r2SCAN meta-GGA gives La6NiGe2 (P-62m) a volume-normalized absorption cross section of a small nanosphere in water (400–700 nm) of 16 μm²/μm³ and a volume-normalized absorption cross section of a small nanosphere in water (700–1350 nm) of 4.9 μm²/μm³.

r2SCAN meta-GGA gives Ca5Mg2Zn (Pbam) a volume-normalized absorption cross section of a small nanosphere in water (400–700 nm) of 54 μm²/μm³ and a volume-normalized absorption cross section of a small nanosphere in water (700–1350 nm) of 4.7 μm²/μm³.

r2SCAN meta-GGA predicts that SrNi5Sb3 (#63) has a volume-normalized absorption cross section of a small nanosphere in water (400–700 nm) of 27 μm²/μm³ and a volume-normalized absorption cross section of a small nanosphere in water (700–1350 nm) of 6.2 μm²/μm³.

r2SCAN meta-GGA predicts that LaPdAgAl2 (#129) has a volume-normalized absorption cross section of a small nanosphere in water (400–700 nm) of 30 μm²/μm³ and a volume-normalized absorption cross section of a small nanosphere in water (700–1350 nm) of 5.6 μm²/μm³.

r2SCAN meta-GGA gives SrCu6Zn6 (#71) a volume-normalized absorption cross section of a small nanosphere in water (400–700 nm) of 20 μm²/μm³ and a volume-normalized absorption cross section of a small nanosphere in water (700–1350 nm) of 1.9 μm²/μm³.

r2SCAN meta-GGA gives Sc5Ni4In (#123) a volume-normalized absorption cross section of a small nanosphere in water (400–700 nm) of 17 μm²/μm³ and a volume-normalized absorption cross section of a small nanosphere in water (700–1350 nm) of 10 μm²/μm³.

r2SCAN meta-GGA predicts that Y2Au4CdIn (#123) has a volume-normalized absorption cross section of a small nanosphere in water (400–700 nm) of 31 μm²/μm³ and a volume-normalized absorption cross section of a small nanosphere in water (700–1350 nm) of 3.1 μm²/μm³.

r2SCAN meta-GGA predicts that LuCoC2 (Amm2) has a volume-normalized absorption cross section of a small nanosphere in water (400–700 nm) of 11 μm²/μm³ and a volume-normalized absorption cross section of a small nanosphere in water (700–1350 nm) of 9.0 μm²/μm³.

r2SCAN+rVV10 predicts that La3Y5Se8 (#166) has a volume-normalized absorption cross section of a small nanosphere in water (400–700 nm) of 48 μm²/μm³ and a volume-normalized absorption cross section of a small nanosphere in water (700–1350 nm) of 8.9 μm²/μm³.

r2SCAN meta-GGA predicts that FeRh4Zn2Ga (P4/mmm) has a volume-normalized absorption cross section of a small nanosphere in water (400–700 nm) of 13 μm²/μm³ and a volume-normalized absorption cross section of a small nanosphere in water (700–1350 nm) of 5.2 μm²/μm³.

r2SCAN meta-GGA gives LaCoRuP2 (#119) a volume-normalized absorption cross section of a small nanosphere in water (400–700 nm) of 17 μm²/μm³ and a volume-normalized absorption cross section of a small nanosphere in water (700–1350 nm) of 6.6 μm²/μm³.

r2SCAN meta-GGA predicts that ScRuRhIn (#47) has a volume-normalized absorption cross section of a small nanosphere in water (400–700 nm) of 13 μm²/μm³ and a volume-normalized absorption cross section of a small nanosphere in water (700–1350 nm) of 7.1 μm²/μm³.

r2SCAN meta-GGA gives Ag3F2 (#139) a volume-normalized absorption cross section of a small nanosphere in water (400–700 nm) of 9.2 μm²/μm³ and a volume-normalized absorption cross section of a small nanosphere in water (700–1350 nm) of 29 μm²/μm³.

r2SCAN meta-GGA predicts that Ca2IrGa2 (#15) has a volume-normalized absorption cross section of a small nanosphere in water (400–700 nm) of 25 μm²/μm³ and a volume-normalized absorption cross section of a small nanosphere in water (700–1350 nm) of 8.3 μm²/μm³.

r2SCAN meta-GGA predicts that La2RhPt9 (#65) has a volume-normalized absorption cross section of a small nanosphere in water (400–700 nm) of 13 μm²/μm³ and a volume-normalized absorption cross section of a small nanosphere in water (700–1350 nm) of 3.9 μm²/μm³.

r2SCAN meta-GGA predicts that ZrRu3B2 (#191) has a volume-normalized absorption cross section of a small nanosphere in water (400–700 nm) of 12 μm²/μm³ and a volume-normalized absorption cross section of a small nanosphere in water (700–1350 nm) of 5.8 μm²/μm³.

r2SCAN meta-GGA gives VCoRhGe (#119) a volume-normalized absorption cross section of a small nanosphere in water (400–700 nm) of 8.4 μm²/μm³ and a volume-normalized absorption cross section of a small nanosphere in water (700–1350 nm) of 3.7 μm²/μm³.

r2SCAN meta-GGA gives LaMn2Al2C (#123) a volume-normalized absorption cross section of a small nanosphere in water (400–700 nm) of 16 μm²/μm³ and a volume-normalized absorption cross section of a small nanosphere in water (700–1350 nm) of 5.1 μm²/μm³.

r2SCAN+rVV10 predicts that CaLaY2Se4 (#10) has a volume-normalized absorption cross section of a small nanosphere in water (400–700 nm) of 31 μm²/μm³ and a volume-normalized absorption cross section of a small nanosphere in water (700–1350 nm) of 21 μm²/μm³.

r2SCAN meta-GGA gives Ca3Ni6Sb4As2 (Immm) a volume-normalized absorption cross section of a small nanosphere in water (400–700 nm) of 21 μm²/μm³ and a volume-normalized absorption cross section of a small nanosphere in water (700–1350 nm) of 7.7 μm²/μm³.

r2SCAN+rVV10 gives iridium ditelluride (IrTe2) (#5) a volume-normalized absorption cross section of a small nanosphere in water (400–700 nm) of 12 μm²/μm³ and a volume-normalized absorption cross section of a small nanosphere in water (700–1350 nm) of 5.7 μm²/μm³.

r2SCAN meta-GGA gives Pt5Al (Cmmm) a volume-normalized absorption cross section of a small nanosphere in water (400–700 nm) of 13 μm²/μm³ and a volume-normalized absorption cross section of a small nanosphere in water (700–1350 nm) of 3.4 μm²/μm³.

r2SCAN meta-GGA predicts that NaPt3O4 (#223) has a volume-normalized absorption cross section of a small nanosphere in water (400–700 nm) of 19 μm²/μm³ and a volume-normalized absorption cross section of a small nanosphere in water (700–1350 nm) of 15 μm²/μm³.

r2SCAN meta-GGA predicts that LaMnRuGe2 (#119) has a volume-normalized absorption cross section of a small nanosphere in water (400–700 nm) of 15 μm²/μm³ and a volume-normalized absorption cross section of a small nanosphere in water (700–1350 nm) of 4.6 μm²/μm³.

r2SCAN+U predicts that RaCe2Mn2O7 (#139) has a volume-normalized absorption cross section of a small nanosphere in water (400–700 nm) of 8.1 μm²/μm³ and a volume-normalized absorption cross section of a small nanosphere in water (700–1350 nm) of 16 μm²/μm³.

r2SCAN meta-GGA predicts that Lu3Os4Si13 (#223) has a volume-normalized absorption cross section of a small nanosphere in water (400–700 nm) of 9.0 μm²/μm³ and a volume-normalized absorption cross section of a small nanosphere in water (700–1350 nm) of 4.1 μm²/μm³.

r2SCAN meta-GGA predicts that Y4PSe3 (#139) has a volume-normalized absorption cross section of a small nanosphere in water (400–700 nm) of 32 μm²/μm³ and a volume-normalized absorption cross section of a small nanosphere in water (700–1350 nm) of 12 μm²/μm³.

r2SCAN meta-GGA gives Pd3Cu4Ag (#139) a volume-normalized absorption cross section of a small nanosphere in water (400–700 nm) of 21 μm²/μm³ and a volume-normalized absorption cross section of a small nanosphere in water (700–1350 nm) of 4.3 μm²/μm³.

r2SCAN meta-GGA predicts that Ra2MgRuO6 (#225) has a volume-normalized absorption cross section of a small nanosphere in water (400–700 nm) of 18 μm²/μm³ and a volume-normalized absorption cross section of a small nanosphere in water (700–1350 nm) of 5.1 μm²/μm³.

r2SCAN meta-GGA gives LiLaTl2 (#225) a volume-normalized absorption cross section of a small nanosphere in water (400–700 nm) of 20 μm²/μm³ and a volume-normalized absorption cross section of a small nanosphere in water (700–1350 nm) of 5.0 μm²/μm³.

r2SCAN meta-GGA gives AgAl3 (#166) a volume-normalized absorption cross section of a small nanosphere in water (400–700 nm) of 5.6 μm²/μm³ and a volume-normalized absorption cross section of a small nanosphere in water (700–1350 nm) of 1.6 μm²/μm³.

r2SCAN meta-GGA predicts that Sc3AlB4 (#47) has a volume-normalized absorption cross section of a small nanosphere in water (400–700 nm) of 15 μm²/μm³ and a volume-normalized absorption cross section of a small nanosphere in water (700–1350 nm) of 8.1 μm²/μm³.